Simulation summary

| crystal | case | method | remark | result |
|---|---|---|---|---|
| otherwise H-covered Si(110) | band of the bend of SiH bonded to three Si (the lower in wavenumber of 2 such; one mode per cell) at the reacting site after the step Si2H5* → SiH* + SiH4(g) (at two bonded surface atoms (Si-Si2H5 and Si-H)), 1.3 nm² cell | PBEsol | not checked against measurements; the product may have lower forms; rough, from few k-points | per-cell infrared absorption intensity summed over x and y in the surface plane 140 km/mol |
| amorphous SiO2 with 4.1 OH per nm² | band of the antisymmetric Si-O stretch of O bonded to two Si (one mode per cell) at the reacting site after the step O-H* + SiHCl3 → O-SiHCl2* + HCl, 1.5 nm² cell | rev-vdW-DF2 | not checked against measurements; one small patch, and a learned potential made the glass; the product may have lower forms | per-cell infrared absorption intensity for light polarized normal to the surface 210 km/mol |